shorted MIM capacitor with a wurtzite Al0.67Sc0.33N(0001) dielectric and Pt(111) electrodes, 8 cation planes thick, ordered alloy with zigzag chains of the rarer cation, fcc Pt strained to fit the film, abrupt single-domain model, polarized from bottom to top, with one added H atom in the layer of cation plane 4 from the bottom, one per 55 Å², neutral cell, planes counted from the interface that the polarization points away from
functional: r²SCAN+rVV10
remark: not checked against measurements
mean cation Bader charge in cation plane 7: 2.23 e
mean cation Bader charge in cation plane 8: 2.18 e

a shorted capacitor of polar (Pca21) ZrO2 (001) between Ti-ended TiN(111) electrodes, 8 cation planes thick, rock-salt TiN strained to fit the film, abrupt single-domain model, polarization counted from cubic fluorite, with 1/2 N added for each outermost cation at its top interface, polarized toward the top interface, planes counted from the interface that the polarization points away from
functional: r²SCAN+rVV10
remark: not checked against measurements
mean cation Bader charge in cation plane 7: 2.55 e
mean cation Bader charge in cation plane 8: 2.36 e

a shorted capacitor of polar (Pca21) Hf0.5Zr0.5O2 (001) between Mo(110) electrodes, 8 cation planes thick, ordered alloy, bcc Mo strained to fit the film, abrupt single-domain model, polarization counted from cubic fluorite, with Hf in place of all the outermost cations at its top interface, polarized away from the top interface, planes counted from the interface that the polarization points away from
functional: r²SCAN+rVV10
remark: not checked against measurements
mean cation Bader charge in cation plane 7: 2.66 e
mean cation Bader charge in cation plane 8: 2.27 e

a shorted capacitor of wurtzite AlN (0001) between Ru(0001) electrodes, 8 cation planes thick, hcp Ru strained to fit the film, abrupt single-domain model, with 1/3 H added for each outermost cation at its top interface, polarized toward the top interface, planes counted from the interface that the polarization points away from
functional: r²SCAN+rVV10
remark: not checked against measurements
mean cation Bader charge in cation plane 7: 2.40 e
mean cation Bader charge in cation plane 8: 2.29 e

zero-bias junction of FE Hf0.5Zr0.5O2(001) (Pca2_1) with Ti-terminated TiN(111) on both sides, 8 cation planes thick, ordered alloy, rock-salt TiN strained to fit the film, abrupt single-domain model, polarization counted from cubic fluorite, with Zr in place of all the outermost cations at its top interface, polarized away from the top interface, planes counted from the interface that the polarization points away from
functional: r²SCAN+rVV10
remark: not checked against measurements; the film became distorted at an interface
mean cation Bader charge in cation plane 7: 2.54 e
mean cation Bader charge in cation plane 8: 1.96 e

RuO2(110)/BaTiO3(001)/RuO2(110) capacitor (P4mm film, O-terminated electrodes) under short-circuit conditions, 11 cation planes thick, ending in TiO2, rutile RuO2 strained to fit the film, abrupt single-domain model, polarity named as it started, planes counted from the interface that the polarization points away from
functional: r²SCAN+rVV10
remark: not checked against measurements; the film didn't stay uniform, so its phase and any polarization are only the starting ones
mean cation Bader charge in cation plane 7: 2.28 e
mean cation Bader charge in cation plane 8: 1.56 e
mean cation Bader charge in cation plane 9: 2.28 e
mean cation Bader charge in cation plane 10: 1.57 e
mean cation Bader charge in cation plane 11: 2.22 e

a shorted capacitor of wurtzite Al0.75Y0.25N (0001) between Hf-ended HfN(111) electrodes, 8 cation planes thick, ordered alloy with zigzag chains of the rarer cation, rock-salt HfN strained to fit the film, abrupt single-domain model, planes counted from the interface that the polarization points away from
functional: r²SCAN+rVV10
remark: not checked against measurements
mean cation Bader charge in cation plane 7: 2.28 e
mean cation Bader charge in cation plane 8: 1.55 e

wurtzite AlN(0001) capacitor with shorted RhAl(110) electrodes, 8 cation planes thick, CsCl-type RhAl strained to fit the film, abrupt single-domain model, polarized from bottom to top, with one N vacancy in the outermost layer at the bottom interface, one per 83 Å², neutral cell, planes counted from the interface that the polarization points away from
functional: r²SCAN+rVV10
remark: not checked against measurements; the electrode is strained by up to 6.4%; an electrode reconstructed
mean cation Bader charge in cation plane 7: 2.40 e
mean cation Bader charge in cation plane 8: 2.23 e